{"compound": "gaseous Sc(NH2)3⁻", "system": "doublet, anion of: triamidoscandium", "method": "ωB97X-D3(BJ)", "remark": "the ion is at best metastable", "zero point energy (ZPE) [eV]": 1.917}
{"compound": "gaseous Sn(vinyl)2⁺", "system": "doublet, cation of: divinyltin", "method": "ωB97X-D3(BJ)", "zero point energy (ZPE) [eV]": 2.273}
{"compound": "gaseous SiCl(NH3)⁻", "system": "triplet, in loosely held pieces, anion of: amminechlorosilicon", "method": "ωB97X-D3(BJ)", "zero point energy (ZPE) [eV]": 1.001, "lowest harmonic vibrational frequency [cm^-1]": 68, "highest harmonic vibrational frequency [cm^-1]": 3590}
{"compound": "gaseous Se(SH)2", "system": "name: bis(sulfanyl)selenium", "method": "ωB97X-D3(BJ)", "zero point energy (ZPE) [eV]": 0.549, "lowest harmonic vibrational frequency [cm^-1]": 170, "highest harmonic vibrational frequency [cm^-1]": 2737}
{"compound": "gaseous ZrH2Cl2", "system": "name: dichlorodihydridozirconium", "method": "ωB97X-D3(BJ)", "zero point energy (ZPE) [eV]": 0.390, "lowest harmonic vibrational frequency [cm^-1]": 96, "highest harmonic vibrational frequency [cm^-1]": 1778}
{"compound": "gaseous CrO2Cl⁺", "system": "singlet, cation of: chlorodioxochromium", "method": "ωB97X-D3(BJ)", "zero point energy (ZPE) [eV]": 0.239}
{"compound": "gaseous Pt(OAc)", "system": "name: (acetato)platinum", "method": "ωB97X-D3(BJ)", "zero point energy (ZPE) [eV]": 1.387, "lowest harmonic vibrational frequency [cm^-1]": 31, "highest harmonic vibrational frequency [cm^-1]": 3194}
{"compound": "gaseous Ni(CO)2(CNMe)", "system": "name: dicarbonyl(methyl isocyanide)nickel", "method": "ωB97X-D3(BJ)", "zero point energy (ZPE) [eV]": 1.725}
{"compound": "gaseous MoO2(OH)⁻", "system": "singlet, anion of: hydroxodioxomolybdenum", "method": "ωB97X-D3(BJ)", "zero point energy (ZPE) [eV]": 0.499, "lowest harmonic vibrational frequency [cm^-1]": 106, "highest harmonic vibrational frequency [cm^-1]": 3934}
{"compound": "gaseous Zr(OMe)", "system": "name: methoxozirconium", "method": "ωB97X-D3(BJ)", "zero point energy (ZPE) [eV]": 1.129, "lowest harmonic vibrational frequency [cm^-1]": 129, "highest harmonic vibrational frequency [cm^-1]": 3134}
{"compound": "gaseous IrCp(N2)⁺", "system": "doublet, cation of: (cyclopentadienyl)(dinitrogen)iridium", "method": "ωB97X-D3(BJ)", "zero point energy (ZPE) [eV]": 2.531}
{"compound": "gaseous W(CO)4(NH3)⁺", "system": "doublet, cation of: amminetetracarbonyltungsten", "method": "ωB97X-D3(BJ)", "zero point energy (ZPE) [eV]": 1.941}
{"compound": "gaseous WOF4(AsH3)⁺", "system": "doublet, cation of: (arsine)tetrafluorooxotungsten", "method": "ωB97X-D3(BJ)", "zero point energy (ZPE) [eV]": 1.002}
{"compound": "gaseous PbCl3", "system": "name: lead trichloride", "method": "ωB97X-D3(BJ)", "zero point energy (ZPE) [eV]": 0.076}
{"compound": "gaseous ScH(NHMe)2⁺", "system": "doublet, rearranged, cation of: hydridobis(methylamido)scandium", "method": "ωB97X-D3(BJ)", "zero point energy (ZPE) [eV]": 3.269}
{"compound": "gaseous Co(MeCp)(CO)⁺", "system": "quartet, cation of: carbonyl(methylcyclopentadienyl)cobalt", "method": "ωB97X-D3(BJ)", "remark": "a ground state's spin is unsure", "zero point energy (ZPE) [eV]": 3.268}